[r²SCAN+rVV10] otherwise adsorbate-free GaAs(110) surface, reaction AsH2* → AsH* + H* (decomposition of an adsorbed fragment; the group's H moves to a surface As atom that is three or more bonds from its site, and its As atom bonds to a surface As atom that is three or more bonds from its site) at two bonded surface atoms (Ga-AsH2 and As-H), 1.35 nm² simulation cell: d(H-As) of the new bond, product = 1.51 Å, d(As-As) of the new bond, product = 2.69 Å